Calculated properties

- the gas-phase dissociative electron attachment e⁻ + TiF4(NHMe2) → TiF4⁻ + HNMe2: ωB97M-V//ωB97X-D3(BJ) (remark: not checked against measurements) thermochemical threshold energy at 0 K -0.81 eV
- amorphous Al2O3 with 7.2 OH per nm², reaction [C2H5S]* + MoO2Cl2 → Cl* + [C2H5S]MoO2Cl at a full inhibitor layer of ethanethiol (bound by EtSH + OH* → C2H5S* + H2O; 4.5 per nm²), less one molecule per cell,, 1.11 nm² cell: r2SCAN+rVV10 (remark: one patch of a glass that a learned potential made; the slab has a lower form) reacting Mo-S distance at the transition state 2.37 Å, reacting Cl-Al distance at the transition state 2.32 Å, reacting Mo-Cl distance at the transition state 2.69 Å, reacting S-Al distance at the transition state 2.86 Å
- MgO (#225), V(O)-Li(Mg), lowest formation energy configuration for each q: DFT-HSE06 (remark: the supercell may bias an open shell's anisotropy; not checked against measurements) transition level above the valence band top at a hydrostatic volume change of -1.5% (0/-1) 4.471 eV, transition level above the valence band top at a hydrostatic volume change of +1.5% (0/-1) 4.423 eV, transition level above the valence band top at -2% biaxial strain in the (001) plane in the most favourable orientation (0/-1) 4.441 eV, transition level above the valence band top at +2% biaxial strain in the (001) plane in the most favourable orientation (0/-1) 4.386 eV, transition level above the valence band top at -1% strain under uniaxial stress along [110] in the most favourable orientation (0/-1) 4.427 eV, transition level above the valence band top at +1% strain under uniaxial stress along [110] in the most favourable orientation (0/-1) 4.396 eV
- WO2Cl2 + HCHO → W(HCOO)(OH)Cl2 (addition, gas phase): transition-state theory with Eckart tunneling on CCSD(T)//ωB97X-D3(BJ) (remark: not checked against measurements; needs a change of spin, so may be far slower; may be far slower at low pressure; a path in another spin may be far faster; strong spin-orbit coupling is left out; its basis overbinds saddles with such heavy atoms, so the barrier is probably too low) log10 of the rate constant in cm³ molecule⁻¹ s⁻¹ (100 °C, singlet path, high-pressure limit) -43.8, log10 of the rate constant in cm³ molecule⁻¹ s⁻¹ (200 °C, singlet path, high-pressure limit) -38.2, log10 of the rate constant in cm³ molecule⁻¹ s⁻¹ (300 °C, singlet path, high-pressure limit) -34.3, log10 of the rate constant in cm³ molecule⁻¹ s⁻¹ (400 °C, singlet path, high-pressure limit) -31.5
- gaseous B(NMe2)2⁻, singlet, anion of: bis(dimethylamido)boron: ωB97X-D3(BJ) (remark: the ion is at best metastable) Hirshfeld charge on the B atom -0.34 e, Hirshfeld charge on each dimethylamido ligand -0.33 e
- AlN(10-10) (clean surface), C atom (bonded to 3 H and N; C-N 1.50 Å; one of 4 alike) of intact adsorbed SiH(NMe2)3, surface concentration Γ = 1.08 nm⁻²: r2SCAN on r2SCAN+rVV10 geometries (remark: at best metastable, as a reacted form is lower) Bader charge of C (ground state) 0.21 e, Bader charge of C (with the core hole, counting its charge) -0.82 e, adsorbate's gain of Bader electrons with the core hole (which overstates the charge transfer) 0.15
- m-ZrO2, As(Zr): r2SCAN with HSE06 band edges (remark: this method missed its lab check) highest stable charge 1 e, lowest stable charge -1 e
- CsCl-type RuSi (Pm-3m): RPBE + Boltzmann transport with electron-phonon scattering (remark: the same calculation in r2SCAN missed its lab check on Hall coefficients for a constant mean free path) ordinary weak-field Hall coefficient at 295 K (negative if electron-like) 3.17 ×10⁻¹⁰ m³/C, phonon-limited Hall mobility at 295 K 66 cm²/(V s)